Computed values

AgInTe2 (I-42d) / G0W0 from r2SCAN (with r2SCAN's spin-orbit coupling added) / calculated minimum direct band gap (G0W0+SOC): 0.83 eV / lowest direct bandgap relative to the fundamental bandgap (one-shot GW with spin-orbit interaction): 0.00 eV
Y₄In₂O₉ (P2₁/c, monoclinic) / G0W0 from r2SCAN (with r2SCAN's spin-orbit coupling added) / calculated minimum direct band gap (G0W0+SOC): 4.29 eV / lowest direct bandgap relative to the fundamental bandgap (one-shot GW with spin-orbit interaction): 0.00 eV
Ba₄Nb₂O₉ (P321, trigonal) / G0W0 from r2SCAN (with r2SCAN's spin-orbit coupling added) / calculated minimum direct band gap (G0W0+SOC): 5.82 eV / lowest direct bandgap relative to the fundamental bandgap (one-shot GW with spin-orbit interaction): 0.06 eV
Ag₂HgSnTe₂S₂ (C2, monoclinic) / G0W0 from r2SCAN (with r2SCAN's spin-orbit coupling added) / calculated minimum direct band gap (G0W0+SOC): 0.44 eV / lowest direct bandgap relative to the fundamental bandgap (one-shot GW with spin-orbit interaction): 0.00 eV
chalcopyrite cadmium germanium arsenide / G0W0 from r2SCAN (with r2SCAN's spin-orbit coupling added) / calculated minimum direct band gap (G0W0+SOC): 0.37 eV / lowest direct bandgap relative to the fundamental bandgap (one-shot GW with spin-orbit interaction): 0.00 eV
CdSbAs (C2, monoclinic) / G0W0 from r2SCAN (with r2SCAN's spin-orbit coupling added) / calculated minimum direct band gap (G0W0+SOC): 0.88 eV / lowest direct bandgap relative to the fundamental bandgap (one-shot GW with spin-orbit interaction): 0.28 eV
Sr₂WO₅ (Pnma, orthorhombic) / G0W0 from r2SCAN (with r2SCAN's spin-orbit coupling added) / calculated minimum direct band gap (G0W0+SOC): 4.08 eV / lowest direct bandgap relative to the fundamental bandgap (one-shot GW with spin-orbit interaction): 0.07 eV
Sb₃AsTe₆ (P2₁/m, monoclinic) / G0W0 from r2SCAN (with r2SCAN's spin-orbit coupling added) / calculated minimum direct band gap (G0W0+SOC): 0.35 eV / lowest direct bandgap relative to the fundamental bandgap (one-shot GW with spin-orbit interaction): 0.07 eV
KC4H4O5N2SF·H2O (P-1) / G0W0 from r2SCAN / calculated minimum direct band gap (G0W0+SOC): 7.85 eV / lowest direct bandgap relative to the fundamental bandgap (one-shot GW with spin-orbit interaction): 0.02 eV
AgCdGaTe₃ (Cm, monoclinic) / G0W0 from r2SCAN (with r2SCAN's spin-orbit coupling added) / calculated minimum direct band gap (G0W0+SOC): 0.73 eV / lowest direct bandgap relative to the fundamental bandgap (one-shot GW with spin-orbit interaction): 0.00 eV
Cd₃Se₂S (P3m1, trigonal) / G0W0 from r2SCAN (with r2SCAN's spin-orbit coupling added) / calculated minimum direct band gap (G0W0+SOC): 1.70 eV / lowest direct bandgap relative to the fundamental bandgap (one-shot GW with spin-orbit interaction): 0.00 eV
C3N3F3 (C2/c) / G0W0 from r2SCAN / calculated minimum direct band gap (G0W0+SOC): 8.99 eV / lowest direct bandgap relative to the fundamental bandgap (one-shot GW with spin-orbit interaction): 0.05 eV
AgMgGaTe₃ (Cc, monoclinic) / G0W0 from r2SCAN (with r2SCAN's spin-orbit coupling added) / calculated minimum direct band gap (G0W0+SOC): 1.69 eV / lowest direct bandgap relative to the fundamental bandgap (one-shot GW with spin-orbit interaction): 0.00 eV
As₂TeSe₂ (C2/m, monoclinic) / G0W0 from r2SCAN (with r2SCAN's spin-orbit coupling added) / calculated minimum direct band gap (G0W0+SOC): 0.83 eV / lowest direct bandgap relative to the fundamental bandgap (one-shot GW with spin-orbit interaction): 0.10 eV
MgAl₂SnN₄ (I4̄2m, tetragonal) / G0W0 from r2SCAN (with r2SCAN's spin-orbit coupling added) / calculated minimum direct band gap (G0W0+SOC): 3.83 eV / lowest direct bandgap relative to the fundamental bandgap (one-shot GW with spin-orbit interaction): 0.00 eV
LaAs₅O₉ (Cm, monoclinic) / G0W0 from r2SCAN (with r2SCAN's spin-orbit coupling added) / calculated minimum direct band gap (G0W0+SOC): 3.57 eV / lowest direct bandgap relative to the fundamental bandgap (one-shot GW with spin-orbit interaction): 0.05 eV